Simulation summary

With r2SCAN+rVV10, we obtain for initially bare Ge(100), with buckled dimers (p(2×2)), after adsorbing 6.3 HBr per nm² (1.28 nm² cell) (remark: a rebuilt layer, which a real surface needn't reach; from a provisional projection) an initial-state average ICOHP of the back bonds to Ge left unbroken, for surface Ge that gains 1 added H neighbors of -4.71 eV and a back-bond strength as mean ICOHP after modification, intact Ge–Ge bonds of surface Ge bonded to 1 added H of -5.27 eV.